Simulation summary

Task: estimate the HSE06 on r²SCAN geometries result for an In atom (bonded to 5 O at 2.06 to 2.25 Å) in a-InGaZnO4 (low density, 4.75 g/cc) (melt-quench model no. 3, without defects) (remark: such values missed their lab check, which had only other elements; a learned potential made the glass).
Answer: quadrupole coupling C_Q of ¹¹⁵In 325 MHz

Q: What does LAK on r²SCAN geometries give for an In atom (bonded to 6 O at 2.10 to 2.25 Å) in am-In2O3 (melt-quench model no. 4, without defects) (remark: such values missed their lab check, which had only other elements; a learned potential made the glass)?
A: The quadrupole coupling C_Q of ¹¹⁵In is 120 MHz.

Task: estimate the r²SCAN with semicore states result for an In atom (bonded to 6 O at 2.08 to 2.33 Å) in amorphous ternary oxide containing indium and gallium in a mole ratio of 1 to 1 (melt-quench model no. 4, without defects) (remark: such values missed their lab check, which had only other elements; a learned potential made the glass).
Answer: quadrupole coupling C_Q of ¹¹⁵In -175 MHz

Task: estimate the HSE06 on r²SCAN geometries result for an In atom (bonded to 5 O; 3.83 Å from the defect) at an O vacancy holding one H (charge -1; as H on metal; the missing O was bonded to 1 In and 2 Zn; nearest metals Zn at 1.8 Å, Zn at 2.0 Å, In at 2.2 Å, In at 3.2 Å and Zn at 3.3 Å) in amorphous ternary oxide containing indium and zinc in a mole ratio of 1 to 2 (remark: such values missed their lab check, which had only other elements; a learned potential made the glass; it may ionize in a larger cell; metals trap two of the electrons, and in HSE06 such forms are almost never as stable as charge +1).
Answer: quadrupole coupling C_Q of ¹¹⁵In 191 MHz

Task: estimate the r²SCAN with semicore states result for an In atom (bonded to 5 O at 2.09 to 2.30 Å) in amorphous indium gallium zinc oxide with an atomic ratio of In:Ga:Zn = 3:1:1 (melt-quench model no. 4, without defects) (remark: such values missed their lab check, which had only other elements; a learned potential made the glass).
Answer: quadrupole coupling C_Q of ¹¹⁵In -171 MHz

Q: What does LAK on r²SCAN geometries give for an In atom (with a share of the trapped electrons; neighbours O at 2.08, 2.20, 2.21 and 2.28 Å; nearest metal Zn at 2.98 Å; 2.12 Å from the defect) at an O vacancy (charge 0; the missing O was bonded to 4 In; nearest metals In at 2.0 Å, In at 2.1 Å, In at 2.3 Å, In at 2.4 Å and In at 3.5 Å) in amorphous ternary oxide containing indium and zinc in a mole ratio of 5 to 1 (remark: such values missed their lab check, which had only other elements; a learned potential made the glass; it may ionize in a larger cell)?
A: The quadrupole coupling C_Q of ¹¹⁵In is -157 MHz and the field-gradient asymmetry η is 0.54.

Task: estimate the DFT (r2SCAN) result for an In atom (bonded to 6 O at 2.05 to 2.34 Å) in amorphous ternary oxide containing indium and gallium in a mole ratio of 3 to 1 (melt-quench model no. 2, without defects) (remark: such values missed their lab check, which had only other elements; a learned potential made the glass).
Answer: quadrupole coupling C_Q of ¹¹⁵In 141 MHz and field-gradient asymmetry η 0.19

Q: What does HSE06 on r²SCAN geometries give for an In atom (neighbours O at 2.09, 2.10, 2.16, 2.18 and 2.25 Å; nearest metal In at 3.09 Å; 2.19 Å from the defect) at an O vacancy (charge +2; the missing O was bonded to 2 In and 1 Ga; nearest metals In at 2.2 Å, Ga at 2.9 Å, Zn at 3.2 Å, In at 3.4 Å and Ga at 3.8 Å) in amorphous In-Ga-Zn oxide (In:Ga:Zn = 2:1:1) (remark: such values missed their lab check, which had only other elements; a learned potential made the glass)?
A: The quadrupole coupling C_Q of ¹¹⁵In is 298 MHz and the field-gradient asymmetry η is 0.22.

Q: What does LAK on r²SCAN geometries give for an In atom (bonded to 6 O at 2.12 to 2.63 Å) in amorphous indium gallium zinc oxide with an atomic ratio of In:Ga:Zn = 2:2:1 (melt-quench model no. 4, without defects) (remark: such values missed their lab check, which had only other elements; a learned potential made the glass)?
A: The quadrupole coupling C_Q of ¹¹⁵In is 284 MHz.

Task: estimate the HSE06 on r²SCAN geometries result for an In atom (bonded to 5 O; 3.16 Å from the defect) at an O vacancy holding one H (charge -1; as H on metal; the missing O was bonded to 3 In and 1 Zn; nearest metals In at 1.8 Å, In at 2.0 Å, Zn at 2.1 Å, In at 3.2 Å and In at 3.4 Å) in amorphous ternary oxide containing indium and zinc in a mole ratio of 2 to 1 (remark: such values missed their lab check, which had only other elements; a learned potential made the glass; it may ionize in a larger cell; metals trap two of the electrons, and in HSE06 such forms are almost never as stable as charge +1; includes a lasting rearrangement of the glass; the sign means little, as η is near 1).
Answer: quadrupole coupling C_Q of ¹¹⁵In -341 MHz

Task: estimate the DFT (r2SCAN) result for an In atom (bonded to 6 O; 2.85 Å from the defect) at interstitial H (charge -1; as a hydroxyl; nearest metals In at 2.4 Å, Zn at 2.5 Å, In at 2.5 Å, In at 2.8 Å and In at 2.9 Å) in amorphous In-Ga-Zn oxide (In:Ga:Zn = 4:1:1) (remark: such values missed their lab check, which had only other elements; a learned potential made the glass; metals trap two of the electrons, and in HSE06 such forms are almost never as stable as charge +1; includes a lasting rearrangement of the glass).
Answer: quadrupole coupling C_Q of ¹¹⁵In -257 MHz and field-gradient asymmetry η 0.83

Q: What does LAK on r²SCAN geometries give for an In atom (bonded to 6 O; 3.46 Å from the defect) at interstitial H (charge -1; as H on metal; nearest metals Zn at 1.7 Å, In at 2.0 Å, In at 3.0 Å, Zn at 3.1 Å and In at 3.5 Å) in amorphous indium gallium zinc oxide with an atomic ratio of In:Ga:Zn = 5:1:3 (remark: such values missed their lab check, which had only other elements; a learned potential made the glass; usually not the lowest form at this charge)?
A: The quadrupole coupling C_Q of ¹¹⁵In is -137 MHz.